DFT results

Calculations on P21/c Hf₀.₅Zr₀.₅O₂ with 9.38% of the cations replaced by Ce (fully relaxed, single Zr₁₅Hf₁₄Ce₃O₆₄ SQS) with DFT (LDA) (remark: not checked against measurements) yield an E − E_Pca2_1 of -20.8 meV per formula unit. With r2SCAN+rVV10, we obtain for HfO₂ (tetragonal, P42/nmc) with [Zr] = 50% of cation sites and the dopants filling consecutive cation planes normal to the FE-phase a axis one by one (fully relaxed Hf₁₆Zr₁₆O₆₄ supercell) (remark: this method missed its lab check) an E − E_Pca2_1 of 54.2 meV per formula unit. Calculations on non-polar orthorhombic (Pbcn) HfO2 with Al on 6.25% of the cation sites and Ta on 6.25% of the cation sites (stress-free, one quasi-random Hf28Al2Ta2O64 cell) with DFT (LDA) (remark: not checked against measurements) yield an E − E_Pca2_1 of 78.7 meV per formula unit. With r2SCAN+rVV10, we obtain for Ca-Ta co-doped m-ZrO₂ (P21/c), 3.12 cat% Ca and 6.25 cat% Ta (fully relaxed, single Zr₂₉Ta₂CaO₆₄ SQS) (remark: not checked against measurements) an E − E_Pca2_1 of -32.0 meV per formula unit. With HSE06 on r2SCAN+rVV10 geometries, we obtain for m-ZrO₂ (P21/c) with Si on 6.25% of cation sites, dopants filling adjacent cation planes in turn normal to the polar-phase b axis (fully relaxed Zr₃₀Si₂O₆₄ supercell) (remark: not checked against measurements; the monoclinic phase is strongly distorted) an E − E_Pca2_1 of -66.3 meV per formula unit. Calculations on tetragonal (P42/nmc) HfO2 with Ba on 6.25% of the cation sites and compensating vacancies on 3.12% of the O sites (stress-free, one quasi-random Hf30Ba2O62 cell) with DFT-r2SCAN (remark: the same calculation in r2SCAN+rVV10 missed its lab check; the tetragonal cell is distorted, and is tetragonal only on average) yield an E − E_Pca2_1 of 2.3 meV per formula unit. With DFT-r2SCAN, we obtain for Be-doped m-Hf₀.₅Zr₀.₅O₂ (P21/c), 9.38 cat% Be, with 4.69% compensating O vacancies (fully relaxed, single Zr₁₅Hf₁₄Be₃O₆₁ SQS) (remark: not checked against measurements) an E − E_Pca2_1 of -63.9 meV per formula unit. Calculations on antipolar Pbca-ZrO₂ with 6.25% of the host cations replaced by samarium and 1.56% of the oxygen sites left vacant to compensate (fully relaxed, single Zr₃₀Sm₂O₆₃ SQS) with DFT (LDA) (remark: not checked against measurements) yield an E − E_Pca2_1 of -7.6 meV per formula unit.